DFT results

Compound & Space group & System & Theory & Result \\
\hline
Y2SnGe & Amm2 & 3 + 3 superlattice & MACE-MPA-0 (machine-learned potential) & formation enthalpy -0.82 eV per atom \\
C1 Ga1 Ti1 Zr1 & Pm & (1,1) superlattice & PBEsol & formation enthalpy -0.78 eV per atom \\
Na2 S1 Se1 Sr1 & P3m1 & (1,1) superlattice & PBEsol & formation enthalpy -1.46 eV per atom \\
Ir3 La2 Ni1 P4 & P$\bar{4}$m2 & - & r²SCAN & unit-cell parameter a 4.219 angstrom; length of lattice vector c 9.467 angstrom; density 10.22 g/cm^3; mean nearest-neighbor separation 2.551 angstrom; mean bond length at the P site for 4-fold coordination 2.402 angstrom \\